Simulation summary

Ti3B4C in R-3m / DFT (r2SCAN) / ρph(300 K) along the most conductive axis 6.52 μΩ·cm / resistivity anisotropy ρ_max/ρ_min 1.09 / electrical resistivity due to phonon scattering at 77 K, calculated with Ziman's formula and the r2SCAN functional 0.17 μΩ·cm / r2SCAN phonon-limited TCR at room temperature 0.556 % per K / Drude relaxation time at room temperature (r2SCAN) 52.8 fs / Drude plasma frequency calculated with r2SCAN 3.72 eV
Pt2CuAu in R-3m / DFT-PBEsol / ρph(300 K) along the most conductive axis 3.64 μΩ·cm / resistivity anisotropy ρ_max/ρ_min 1.13 / resistivity due to phonon scattering at 77 K, calculated with Ziman's formula 0.68 μΩ·cm / temperature coefficient of the phonon-limited resistivity at room temperature 0.352 % per K / Drude relaxation time at room temperature 27.8 fs / PBEsol plasma energy 6.82 eV